Compound & Symmetry & Case & Theory & Remark & Result \\
\hline
diamond cubic Si & Fd-3m & B on Si's site next to In on Si's site, net spin 0 μB at charge 0 and 1 μB at charge -1 & HISS & the spin is unsure & mass-weighted displacement ΔQ between the charge states (0/-1) 3.23 amu^½ Å; largest displacement of an atom between the charge states (0/-1) 0.28 Å \\
quartz (SiO$_2$) & #154 & Cd$_{\mathrm{Si}}$, net spin 0 μB at charge 0 and 1 μB at charge -1 & HISS & it has rearranged away from the named sites & mass-weighted displacement ΔQ between the charge states (0/-1) 16.26 amu^½ Å; largest displacement of an atom between the charge states (0/-1) 1.74 Å \\
β-Ga2O3 & C2/m, no. 12 & Tc incorporated on the Ga sublattice, Ga site, CN = 6 (O), d_avg = 2.00 Å, M = 3 μB (q = +1), 2 μB (q = 0) & DD-r²SCAN & - & mass-weighted displacement ΔQ between the charge states (+1/0) 1.34 amu^½ Å; largest displacement of an atom between the charge states (+1/0) 0.10 Å \\
α-Al2O3 & R-3c & Ir on Al's site, net spin 1 μB at charge -3 and 0 μB at charge -4 & DD-r²SCAN & one charge is never the lowest (negative U); an unsure charge correction & mass-weighted displacement ΔQ between the charge states (-3/-4) 8.96 amu^½ Å; largest displacement of an atom between the charge states (-3/-4) 1.00 Å \\
4H-SiC & P63mc & Au on Si's site, on the hexagonal site of Si, net spin 1 μB at charge -2 and 0 μB at charge -3 & hybrid DFT (HSE06) & - & mass-weighted displacement ΔQ between the charge states (-2/-3) 0.59 amu^½ Å; largest displacement of an atom between the charge states (-2/-3) 0.05 Å \\
m-HfO$_2$ & - & Rh$_{\mathrm{i}}$, net spin 1 μB at charge 0 and 0 μB at charge -1 & hybrid DFT (HSE06) & one charge is never the lowest (negative U) & mass-weighted displacement ΔQ between the charge states (0/-1) 8.68 amu^½ Å; largest displacement of an atom between the charge states (0/-1) 0.74 Å \\
wurtzite GaN & #186 & Os$_{\mathrm{Ga}}$, net spin 0 μB at charge +1 and 1 μB at charge 0 & HISS & - & mass-weighted displacement ΔQ between the charge states (+1/0) 1.98 amu^½ Å; largest displacement of an atom between the charge states (+1/0) 0.16 Å \\
β-Si$_3$N$_4$ & - & Pt$_{\mathrm{Si}}$, net spin 0 μB at charge 0 and 1 μB at charge -1 & DFT (r2SCAN) & - & mass-weighted displacement ΔQ between the charge states (0/-1) 3.28 amu^½ Å; largest displacement of an atom between the charge states (0/-1) 0.28 Å \\
InGaZnO$_4$ & #10 & Li$_{\mathrm{Zn}}$, with its cations ordered, net spin 1 μB at charge 0 and 0 μB at charge -1 & DFT (r2SCAN) & depends on the cell's size & mass-weighted displacement ΔQ between the charge states (0/-1) 0.63 amu^½ Å; largest displacement of an atom between the charge states (0/-1) 0.04 Å \\
O vacancy near the interface of SiO$_2$ on Si$_{0.5}$Ge$_{0.5}$(001) strained to Si & - & 2.7 Å into the amorphous SiO2 from interface 1, at a site bonded to 2 Si & hybrid DFT (HSE06) & one site in one model; one charge is only metastable; not converged with the cell's size; this method missed its lab check; includes rebonding & mass-weighted displacement ΔQ between the charge states (+2/0) 14.3 amu^½ Å \\
monoclinic ZrO$_2$ & - & Os$_{\mathrm{Zr}}$, net spin 0 μB at charge -2 and 1 μB at charge -3, in a metastable form at charge -2 & HISS & one charge is never the lowest (negative U) & mass-weighted displacement ΔQ between the charge states (-2/-3) 17.79 amu^½ Å; largest displacement of an atom between the charge states (-2/-3) 1.23 Å \\
zinc-blende SiGe & F-43m & vacancy of Ge next to interstitial F, an ordered alloy, net spin 2 μB at charge -1 and 1 μB at charge -2 & DFT (r2SCAN) & the spin is unsure; one charge would lose its carrier to a band & mass-weighted displacement ΔQ between the charge states (-1/-2) 2.51 amu^½ Å; largest displacement of an atom between the charge states (-1/-2) 0.13 Å \\
2H-AlN & - & B$_{\mathrm{Al}}$, net spin 1 μB at charge +1 and 0 μB at charge 0 & DD-r²SCAN & - & mass-weighted displacement ΔQ between the charge states (+1/0) 3.11 amu^½ Å; largest displacement of an atom between the charge states (+1/0) 0.51 Å \\
wurtzite ZnO & - & V$_{\mathrm{O}}$-V$_{\mathrm{O}}$ associate, net spin 1 μB at charge +1 and 0 μB at charge 0 & HISS & one charge is never the lowest (negative U); the pair isn't bound at some charges & mass-weighted displacement ΔQ between the charge states (+1/0) 5.37 amu^½ Å; largest displacement of an atom between the charge states (+1/0) 0.32 Å \\
near-interface O vacancy in Si$_4$O$_5$N$_2$/Si(001) & - & 2.7 Å into the amorphous Si4O5N2 from interface 2, at a site bonded to 2 Si & hybrid DFT (HSE06) & one site in one model; one charge is only metastable; this method missed its lab check; includes rebonding & mass-weighted displacement ΔQ between the charge states (+1/0) 11.8 amu^½ Å \\
near-interfacial O_i defect in an a-Al$_2$O$_3$/a-InGaZnO$_4$ stack & - & 3.9 Å into the amorphous InGaZnO4 from interface 1, bonded to 1 Ga + 2 O at charge +2, bonded to 1 Ga + 2 In at charge -2 & hybrid DFT (HSE06) & one site in one model; the glass itself may hold the carrier; its depth differs with its charge; this method missed its lab check; includes rebonding & mass-weighted displacement ΔQ between the charge states (+2/+1) 9.3 amu^½ Å \\